With r2SCAN-D4//ωB97X-D3(BJ), we obtain for the neutral-acac loss channel Pd(NH₂)(acac) + e⁻ → Pd(NH₂)⁻ + acac for the isolated molecule (acac: acetylacetonato) (remark: not checked against measurements) a thermochemical reaction threshold ΔE(0 K) of 1.96 eV.

Calculations on the reaction Si-Si + CH3OH → Si-OCH3 + H-Si of one molecule with one Si-Si bond in hydrogenated amorphous silicon-carbon alloy (a-SiC:H) with 42 at.% H (model composition Si₄₀C₄₄H₆₀) (one typical site, d(Si–Si) = 2.47 Å, attacked Si bound to 3 C + 1 Si, leaving Si to 3 C + 1 Si, ∠(attacked–leaving–neighbor) = 94°, 119°, 126°) with r2SCAN on r2SCAN+rVV10 geometries (remark: barely checked against measurements; the glass is a bond-switching model; probably about 0.2 eV too low, to judge by coupled cluster on molecules) yield a reaction barrier measured from the free molecule and the empty glass of 3.30 eV and an Ea (from the molecule's lowest state next to the bond) of 0.90 eV.